Formula & System & Functional & Remark & Result \\
\hline
amorphous InGaZnO4 of low density (5.53 g/cm³) & Zn atom (bonded to 4 O; to 5 O without the defect; 3.78 Å from the defect) at interstitial H (charge -1; as a hydroxyl; nearest metals Zn at 2.3 Å, In at 2.6 Å, Zn at 2.9 Å, In at 2.9 Å and Ga at 2.9 Å) & HSE06 on r²SCAN geometries & such values missed their lab check; a learned potential made the glass; metals trap two of the electrons, and in HSE06 such forms are almost never as stable as charge +1 & zinc-67 quadrupolar coupling C_Q 28.3 MHz \\
amorphous InGaZnO_x (In/Ga/Zn molar ratio 4/2/3) & Zn atom (bonded to 4 O at 1.89 to 2.07 Å), defect-free, quenched sample 2 & HSE06 on r²SCAN geometries & such values missed their lab check; a learned potential made the glass & zinc-67 quadrupolar coupling C_Q 26.0 MHz \\
amorphous InGaZnO_x (In/Ga/Zn molar ratio 5/1/6) & Zn atom (bonded to 4 O at 1.94 to 2.12 Å), defect-free, quenched sample 4 & LAK on r²SCAN geometries & such values missed their lab check; a learned potential made the glass & zinc-67 quadrupolar coupling C_Q 26.3 MHz \\
amorphous oxide of In and Zn in the atomic ratio 1:1 & Zn atom (bonded to 4 O at 1.89 to 2.04 Å) (the lower in coupling of 2 such), defect-free, quenched sample 1 & LAK on r²SCAN geometries & such values missed their lab check; a learned potential made the glass & zinc-67 quadrupolar coupling C_Q -23.9 MHz \\
amorphous oxide of In and Zn in the atomic ratio 1:2 & Zn atom (bonded to 4 O; 3.87 Å from the defect) at an O vacancy holding one H (charge -1; as H on metal; the missing O was bonded to 2 In and 2 Zn; nearest metals Zn at 1.9 Å, Zn at 2.0 Å, In at 2.2 Å, In at 2.4 Å and Zn at 3.3 Å) & HSE06 on r²SCAN geometries & such values missed their lab check; a learned potential made the glass; it may ionize in a larger cell; metals trap two of the electrons, and in HSE06 such forms are almost never as stable as charge +1 & zinc-67 quadrupolar coupling C_Q 18.8 MHz \\
amorphous oxide of In and Zn in the atomic ratio 1:3 & Zn atom (bonded to 4 O; 3.46 Å from the defect) at an O vacancy holding one H (charge +1; as H on metal; the missing O was bonded to 1 In and 3 Zn; nearest metals Zn at 2.0 Å, Zn at 2.0 Å, In at 2.4 Å, Zn at 2.4 Å and Zn at 3.2 Å) & LAK on r²SCAN geometries & such values missed their lab check; a learned potential made the glass & zinc-67 quadrupolar coupling C_Q 41.7 MHz \\
amorphous In-Ga-Zn oxide (In:Ga:Zn = 1:3:6) & Zn atom (bonded to 3 O; to 4 O without the defect; 1.55 Å from the defect) at an O vacancy (charge 0; the missing O was bonded to 1 Ga and 3 Zn; nearest metals Zn at 1.5 Å, Zn at 1.6 Å, Zn at 1.9 Å, Ga at 2.6 Å and Zn at 3.1 Å) & HSE06 on r²SCAN geometries & such values missed their lab check; a learned potential made the glass; includes a lasting rearrangement of the glass & zinc-67 quadrupolar coupling C_Q -16.1 MHz \\
amorphous InGaZnO_x (In/Ga/Zn molar ratio 1/1/2) & Zn atom (bonded to 4 O at 1.89 to 2.04 Å), defect-free, quenched sample 6 & r²SCAN with semicore states & such values missed their lab check; a learned potential made the glass & zinc-67 quadrupolar coupling C_Q 22.2 MHz \\
amorphous oxide of In and Zn in the atomic ratio 1:5 & Zn atom (bonded to 5 O; 2.73 Å from the defect) at interstitial H (charge +1; as a hydroxyl; nearest metals Zn at 2.4 Å, Zn at 2.4 Å, Zn at 2.6 Å, Zn at 2.7 Å and Zn at 2.7 Å) & DFT (r2SCAN) & such values missed their lab check; a learned potential made the glass & zinc-67 quadrupolar coupling C_Q 15.7 MHz; EFG asymmetry parameter η 0.80 \\
amorphous InGaZnO_x (In/Ga/Zn molar ratio 1/1/4) & Zn atom (bonded to 4 O; 3.62 Å from the defect) at interstitial H (charge -1; as H on metal; nearest metals Zn at 1.7 Å, In at 2.0 Å, Zn at 2.4 Å, Zn at 3.1 Å and Ga at 3.3 Å) & DFT (r2SCAN) & such values missed their lab check; a learned potential made the glass; usually not the lowest form at this charge & zinc-67 quadrupolar coupling C_Q 27.6 MHz; EFG asymmetry parameter η 0.41 \\
amorphous InGaZnO_x (In/Ga/Zn molar ratio 3/1/2) & Zn atom (bonded to 4 O at 1.96 to 2.03 Å), defect-free, quenched sample 5 & DFT (r2SCAN) & such values missed their lab check; a learned potential made the glass & zinc-67 quadrupolar coupling C_Q -4.6 MHz; EFG asymmetry parameter η 0.58 \\